Computed values

1. gas-phase dissociative ionization e⁻ + Ru(dmbd) → Ru + dmbd⁺ + 2 e⁻, dmbd: 2,3-dimethylbutadiene: B2GP-PLYP-D3(BJ)//ωB97X-D3(BJ) (remark: not checked against measurements; an atom's spin-orbit lowering may be too small) 0 K thermochemical limit for the reaction 11.13 eV
2. amorphous SiO₂ with 4.1 OH groups/nm², C atom (in a molecule with no bond to the surface; bonded to H, 2 C and Hf; one of 8 alike) of intact adsorbed Hf(MeCp)2Me(OMe), coverage 0.69 per nm²: PBEsol ΔSCF on r2SCAN+rVV10 geometries (remark: its lab check passed, but had no case like this; one small patch, and a learned potential made the glass; the surface is metastable, as it has a lower form) C 1s core ionization energy (relative to the vacuum level of the surface with no adsorbate, calibrated using one experimental peak) 290.07 eV